DFT results

Crystal & Space group & Functional & Remark & ΔE$_f$ [eV atom⁻¹] & expt. \\
\hline
TiMoCN & #157 & PET-OMAD-S (machine-learned potential) & - & -0.59 & - \\
W2CuCS2 & P3m1 & TPSS & - & -0.13 & - \\
Ti$_2$Te & #139 & MS2 & - & -0.50 & - \\
Li$_2$TeBr$_4$I$_2$ & #87 & r2SCAN & - & -0.93 & - \\
ordered In$_{0.5}$Ga$_{0.5}$Sb$_{0.75}$As$_{0.25}$ & #156 & r2SCAN & - & -0.20 & - \\
W$_6$IrAl & #200 & PET-OMat-S (machine-learned potential) & - & -0.07 & - \\
HfPtPdCu & #119 & PET-MAD-S 1.6 (machine-learned potential) & - & -0.80 & - \\
Y$_6$InAgZn$_4$ & #139 & HSE06 & - & -0.44 & - \\
CdHg3Zn2S6 & P3m1 & r2SCAN & - & -0.55 & - \\
HfPdGa$_2$ & #123 & r2SCAN & - & -0.57 & - \\
RhNiP & P4/nmm & HSE06 & doubtful: it includes the strain energy of another functional's geometry & -0.84 & - \\
chalcopyrite ZnSiAs$_2$ & - & LDA & - & -0.17 & formation enthalpy -92.9 kJ/mol, or -0.241 eV/atom \\